Compound	Space group	Functional	Result
RhSnTe	P2_1/c	DFT-r2SCAN	electron effective mass for density of states calculations 0.69 mₑ; effective DOS Nc (T = 300 K) 1.4e+19 cm^-3; energy difference between the first and second conduction bands 0.00 eV; hole effective mass 0.30 mₑ; density-of-states mass md* for holes 0.44 mₑ; valence band effective density of states Nv at 300 K 7.4e+18 cm^-3
FrLiCdO2	C2/m	DFT-r2SCAN	electron effective mass for density of states calculations 0.28 mₑ; effective DOS Nc (T = 300 K) 3.8e+18 cm^-3; energy difference between the first and second conduction bands 1.63 eV; hole effective mass 2.7 mₑ; density-of-states mass md* for holes 4.4 mₑ; valence band effective density of states Nv at 300 K 2.3e+20 cm^-3
yttrium aluminium monoclinic (Y4Al2O9)	-	DFT-r2SCAN	electron effective mass for density of states calculations 0.51 mₑ; effective DOS Nc (T = 300 K) 9.1e+18 cm^-3; energy difference between the first and second conduction bands 0.78 eV; hole effective mass 9.9 mₑ; density-of-states mass md* for holes 14 mₑ; valence band effective density of states Nv at 300 K 1.3e+21 cm^-3
BaPdHfSe3	Cmcm	DFT-r2SCAN	electron effective mass for density of states calculations 1.3 mₑ; effective DOS Nc (T = 300 K) 3.7e+19 cm^-3; energy difference between the first and second conduction bands 0.00 eV; hole effective mass 0.61 mₑ; density-of-states mass md* for holes 1.5 mₑ; valence band effective density of states Nv at 300 K 4.4e+19 cm^-3
NbO(AsO4)	Pnma	DFT-r2SCAN	electron effective mass for density of states calculations 3.4 mₑ; effective DOS Nc (T = 300 K) 1.6e+20 cm^-3; energy difference between the first and second conduction bands 0.00 eV; hole effective mass 2.8 mₑ; density-of-states mass md* for holes 7.3 mₑ; valence band effective density of states Nv at 300 K 4.9e+20 cm^-3
MnV2O5	Cmcm	r2SCAN+U	electron effective mass for density of states calculations 5.9 mₑ; effective DOS Nc (T = 300 K) 3.6e+20 cm^-3; energy separation to the next conduction band of the same spin 0.13 eV; hole effective mass 5.7 mₑ; density-of-states mass md* for holes 5.7 mₑ; valence band effective density of states Nv at 300 K 3.4e+20 cm^-3
Cr2OSe	P2_1/m	DFT-r2SCAN	electron effective mass for density of states calculations 4.0 mₑ; effective DOS Nc (T = 300 K) 2e+20 cm^-3; energy separation to the next conduction band of the same spin 0.22 eV; hole effective mass 1.6 mₑ; density-of-states mass md* for holes 3.3 mₑ; valence band effective density of states Nv at 300 K 1.5e+20 cm^-3
Ba2LuWO6	R-3m	r2SCAN+U	electron effective mass for density of states calculations 1.5 mₑ; effective DOS Nc (T = 300 K) 4.7e+19 cm^-3; energy separation to the next conduction band of the same spin 0.00 eV; hole effective mass 3.2 mₑ; density-of-states mass md* for holes 6.0 mₑ; valence band effective density of states Nv at 300 K 3.7e+20 cm^-3
K3NaIn2Br6	C2/m	r2SCAN+rVV10	electron effective mass for density of states calculations 0.63 mₑ; effective DOS Nc (T = 300 K) 1.3e+19 cm^-3; energy difference between the first and second conduction bands 1.05 eV; hole effective mass 4.4 mₑ; density-of-states mass md* for holes 8.1 mₑ; valence band effective density of states Nv at 300 K 5.8e+20 cm^-3
Li3CuTe2	Ibam	DFT-r2SCAN	electron effective mass for density of states calculations 2.8 mₑ; effective DOS Nc (T = 300 K) 1.1e+20 cm^-3; energy difference between the first and second conduction bands 0.01 eV; hole effective mass 0.78 mₑ; density-of-states mass md* for holes 1.2 mₑ; valence band effective density of states Nv at 300 K 3.2e+19 cm^-3
Rb2LaYSe4	P2/m	r2SCAN+rVV10	electron effective mass for density of states calculations 0.97 mₑ; effective DOS Nc (T = 300 K) 2.4e+19 cm^-3; energy difference between the first and second conduction bands 0.05 eV; hole effective mass 0.91 mₑ; density-of-states mass md* for holes 1.4 mₑ; valence band effective density of states Nv at 300 K 4.1e+19 cm^-3
RbCd(CO3)F	P-6c2	DFT-r2SCAN	electron effective mass for density of states calculations 0.57 mₑ; effective DOS Nc (T = 300 K) 1.1e+19 cm^-3; energy difference between the first and second conduction bands 1.54 eV; hole effective mass 7.6 mₑ; density-of-states mass md* for holes 28 mₑ; valence band effective density of states Nv at 300 K 3.7e+21 cm^-3